r²SCAN+rVV10 gives Pt(111) on top of HfO₂(210) (polar orthorhombic hafnia structure) an interfacial separation of 2.00 Å.

r²SCAN with HSE06 band edges gives VH2 on β-Ga2O3(001) (remark: this method failed its lab check) an n-type Schottky barrier height of 0.22 eV and a p-type Schottky barrier height of 3.97 eV.